Computed values

compound	system	theory	remark	result
low-density a-InGaZnO4 (ρ = 4.75 g/cm³)	In atom (with a share of the trapped electrons; neighbours O at 2.09, 2.15 and 2.18 Å; nearest metal Zn at 2.79 Å; 1.62 Å from the defect) at an O vacancy (charge 0; the missing O was bonded to 1 In, 1 Ga and 1 Zn; nearest metals In at 1.6 Å, Ga at 1.7 Å, Zn at 1.8 Å, In at 3.7 Å and Zn at 4.0 Å)	DFT (r2SCAN)	such values missed their lab check, which had only other elements; a learned potential made the glass; the sign means little, as η is near 1	quadrupole coupling C_Q of ¹¹⁵In -353 MHz; field-gradient asymmetry η 0.99
amorphous SiO2 layer on beta-Ga2O3(010)	O atom (bonded to 3 Ga at 1.83 to 1.93 Å; 5.3 Å into the β-Ga2O3 from the interface) in a stack	PBEsol ΔSCF on HSE06 geometries	atoms' shifts narrowly missed their lab check; one small model of the interface	core-level O 1s binding-energy shift (relative to the mean line inside the β-Ga2O3) 0.08 eV; initial-state part of the O 1s shift (relative to the mean line inside the β-Ga2O3) -0.05 eV; final-state (screening) part of the O 1s shift (relative to the mean line inside the β-Ga2O3) 0.13 eV
Al:ZrO2 in the antipolar Pbca phase, 6.25 cation% Al, with compensating V_O on 1.56% of O sites	epitaxial constraint: polar phase (111), biaxial strain +2%, orientation of lowest energy for this phase, 1 SQS, Zr30Al2O63	HSE06 on r2SCAN+rVV10 geometries	not checked against measurements; the polar phase is strongly distorted	highest filled level relative to the polar Pca21 film's (aligned at the anions) 0.02 eV; lowest empty level relative to the polar Pca21 film's (aligned at the anions) 0.10 eV
monoclinic ZrO2(010) between TiN(001) electrodes with 5.5 more O per nm²	added Ti atom (bonded to 6 O at 1.88 to 2.11 Å; 3.1 Å into the monoclinic ZrO2(010) from the electrode's outer plane) at Ti on Zr's site (3.0 Å into the monoclinic ZrO2(010) from the electrode's outer plane) in a stack	DFT (r2SCAN)	one small model of the interface	Bader charge of Ti (ground state) 2.33 e; gain of electrons on the atom with a core hole (in the bands within about 1 eV of the Fermi level) 1.15
P substituting for Si at the (011) twin boundary in MnP-type NiSi	1.51 solute atoms per nm²	DFT (r2SCAN)	-	shortest P-Ni distance 2.18 Å; shortest P-Si distance 2.64 Å; Bader charge of the P solute -0.34 e; expansion normal to the boundary, relative to the clean one 0.01 Å
amorphous indium gallium zinc oxide with an atomic ratio of In:Ga:Zn = 5:1:3	O atom (bonded to 3 In and 1 Zn; 3.70 Å from the defect) at interstitial H (charge +1; as a hydroxyl; nearest metals In at 2.3 Å, In at 2.5 Å, In at 2.6 Å, Ga at 2.6 Å and In at 3.2 Å)	DFT (r2SCAN)	such values missed their lab check; a learned potential made the glass	quadrupole coupling C_Q of ¹⁷O 1.71 MHz; field-gradient asymmetry η 0.37
gaseous ZnPh2⁻	doublet, anion of: diphenylzinc	ωB97X-D3(BJ)	the ion is at best metastable	Hirshfeld charge on the Zn atom 0.04 e; Hirshfeld charge on each phenyl ligand -0.52 e; Hirshfeld spin population on the Zn atom 0.73; Hirshfeld spin population on each phenyl ligand 0.14
gas-phase reaction ZrCl(NH2)3 → ZrCl(NH2)2 + NH2	-	a collision-limit estimate on PBE0-D3(BJ)	not checked against measurements	log10 of an upper bound on the high-pressure rate constant in s⁻¹ (200 °C) -26.3; log10 of an upper bound on the high-pressure rate constant in s⁻¹ (300 °C) -18.6; log10 of an upper bound on the high-pressure rate constant in s⁻¹ (400 °C) -13.2
adsorbate-free Cu(100) surface	ordered monolayer of the alkyne C10H18 (R-C≡CH → RCC* + ½ H2, R = octyl)	optB88-vdW on rev-vdW-DF2 geometries	this kind of calculation missed its lab check	packing density with the lowest energy per molecule (out of 3.94, 4.51 and 5.26) 3.94 molecules/nm²
HBr on suspended monolayer hexagonal BN	associative (non-dissociative) adsorption at 0.74 nm⁻²	r2SCAN+rVV10	-	net Bader charge on the adsorbate -0.04 e; vacuum level shift on adsorption 0.36 eV
substitutional F at the O site in a-InGaZnO with In:Ga:Zn = 2:1:2	parent site O, CN = 3: Zn (1.97 Å), In (2.04 Å), In (2.09 Å)	HISS	a learned potential made the glass; not checked against measurements; one site in one model	reaction energy of filling the O vacancy (negative if favourable) (from ½F2, charge 0 when empty and +1 when filled, Fermi level at the conduction band minimum) -5.01 eV; reaction energy of filling the O vacancy (negative if favourable) (from ½F2, charge +2 when empty and +1 when filled, Fermi level at the conduction band minimum) -5.88 eV
silicon (Si)	Au–Al defect pair (Au_Si–Al_Si), net magnetization 2 μB (q = 0), 1 μB (q = -1)	HISS	the spin is unsure; such barriers missed their lab check, and real ones can be far lower	Marcus capture barrier (electron capture at charge 0) 0.41 eV; Marcus capture barrier (hole capture at charge -1) 0.49 eV
amorphous In-Ga-Zn oxide (In:Ga:Zn = 2:1:1)	O atom (bonded to 1 In, 1 Ga and 2 Zn; 3.51 Å from the defect) at interstitial H (charge +1; as a hydroxyl; nearest metals Zn at 2.4 Å, In at 2.6 Å, Zn at 2.6 Å, Ga at 2.7 Å and In at 2.8 Å)	DFT (r2SCAN)	such values missed their lab check; a learned potential made the glass; includes a lasting rearrangement of the glass	quadrupole coupling C_Q of ¹⁷O 4.55 MHz; field-gradient asymmetry η 0.43
Ru(0001) (clean surface)	reaction HfCl4 → HfCl3* + Cl* at a full inhibitor layer of isopropanol (bound by iPrOH → C3H7O* + ½ H2; 3.8 per nm²), less one molecule per cell,, A = 1.57 nm² per cell	r2SCAN+rVV10	not checked against measurements; the inhibitors move aside, over an unknown barrier	reaction energy (from the separated reactants to the adsorbed products) -2.36 eV
an isolated pair of neutral Al and Nb atoms	lowest electronic state found, spin-unrestricted	scalar-relativistic r2SCAN	-	expectation value of S² (1.1 Å apart) 2.05; expectation value of S² (1.2 Å apart) 2.06; expectation value of S² (1.3 Å apart) 2.07; expectation value of S² (1.4 Å apart) 2.01; expectation value of S² (1.5 Å apart) 2.01; expectation value of S² (1.6 Å apart) 2.02
chlorinated α-Al2O3(0001), with 5.1 terminal Cl and 5.1 bridging OH per nm²	surface Cl atom (bonded to Al; level with the surface's top heavy atom; one of 7 alike)	r2SCAN on r2SCAN+rVV10 geometries	-	Bader charge of Cl (ground state) -0.80 e; Bader charge of Cl (with the core hole, counting its charge) 0.05 e
As dangling bond (back-bonded to two Ga and one In) with added H near the Al2O3/In0.5Ga0.5As(110) interface	0.6 Å into the In0.5Ga0.5As from interface 1, its upper (110) face against Al2O3	HISS	one site in one model; shallow levels aren't counted; a lower structure may be missing	stable charge across the gap of In0.5Ga0.5As 0.00 e
(101)-oriented alpha-cristobalite SiO2 with 4.9 Q3 Si-OH surface sites per nm²	band of the O-H stretch of hydrogen-bonded OH bonded to Mo and Si (one mode per cell) at the reacting site after the step Mo(CO)6 → Mo(CO)5* + CO, in-plane cell area of 1.6 nm²	r2SCAN+rVV10	such values missed their lab check in r2SCAN+rVV10; the product may have lower forms; rough for a hydrogen-bonded group	anharmonic wavenumber (Morse estimate) 3311 cm-1
the gas-phase reaction PH2(CF3) → PH + CHF3	-	ωB97M-V	not checked against measurements; the program warned about an electronic state; the products need a change of spin	activation enthalpy at 298 K (one step) 304.7 kJ/mol; Gibbs energy of activation at 298 K and 1 bar (one step) 302 kJ/mol; Gibbs energy of activation at 500 K and 1 bar (one step) 301 kJ/mol; Gibbs energy of activation at 700 K and 1 bar (one step) 300 kJ/mol; activation entropy at 298 K and 1 bar (one step) 9 J/(mol K)
water-induced Si–O bond scission in aqueous Si(OH)2F-OSiH3 (a molecular model of SiO2)	associative pathway in pure water, 3 extra explicit H2O	LC-ωPBE-D3(BJ)/SMD//B3LYP-D4	this method missed its lab check	Gibbs energy of the fourth transition state relative to the separated reactants (Si-O breaks, 25 °C) 54.8 kJ/mol; Gibbs energy of the product complex relative to the separated reactants (25 °C) 21.7 kJ/mol
amorphous Si3N4 with 4.3 NH2 and 4.3 NH per 100 Å² of surface	reaction [C6H4N3]* + MoO2Cl2 → Cl* + [C6H4N3]MoO2Cl at a full inhibitor layer of benzotriazole (bound by benzotriazole + NH2* → C6H4N3* + NH3; 3.4 per nm²), 1.16 nm² surface unit cell, gas-phase pressure of 10 Pa	transition-state theory on r2SCAN+rVV10	not checked against measurements; an unconfirmed saddle; its edge-sharing tetrahedra may be unusually reactive; one patch of a glass that a learned potential made; the slab has a lower form; with estimated vibrations	log10 of the net rate per site in s⁻¹, ignoring competing reactions (250 °C) -7.9; log10 of the net rate per site in s⁻¹, ignoring competing reactions (400 °C) -6.3; log10 of the net rate per site in s⁻¹, ignoring competing reactions (550 °C) -5.2
solid Zn2(C10H24N3O)2(Et)2 (C10H24N3O has SMILES CN(C)CC([O-])(CN(C)C)CN(C)C)	molecular crystal, space group P-1, Z = 1 in the primitive cell	rev-vdW-DF2	this method missed its lab check on differences between like compounds; melting and decomposition are ignored; this method overstates metal-organics' vapor pressures, on average over tenfold; this functional's sublimation energies depend on the pseudopotentials	log10 of the vapor pressure in Pa (25 °C) -4.3; log10 of the vapor pressure in Pa (100 °C) 0.1; log10 of the vapor pressure in Pa (150 °C) 2.2; log10 of the vapor pressure in Pa (200 °C) 3.8; sublimation temperature at a vapor pressure of 1 Torr 421 K
polar orthorhombic HfO2 (space group Pca2_1) with 3.12% of the cations replaced by La and 3.12% by Ta	stress-free boundary conditions, one quasirandom Hf30LaTaO64 simulation cell, whole-cell polarization switching that swaps polar and spacer layers	DFT (LDA)	not checked against measurements	energy of the reversed state relative to the start, with the dopants left in place -0.1 meV per formula unit; spontaneous polarization (half the charge switched along c) 55.9 μC/cm²
reaction Ti(NH3)CpCl3* → Ti(HCl)(NH2)CpCl2* on N/Ti-terminated TiN(100)	-	r2SCAN+rVV10//rev-vdW-DF2	the same calculation in rev-vdW-DF2 missed its lab check; probably too high; only an estimate, as no saddle converged	activation barrier from the adsorbed reactant 3.16 eV